Simulation summary

We ran r2SCAN on CsMo2F7 in P4/nbm and found that its magnetic moment is 0.00 μB/atom.
When orthorhombic thallium iron chloride TlFeCl₄ in Pmn2₁ is calculated with PBE, the magnetic moment is 0.00 μB/atom.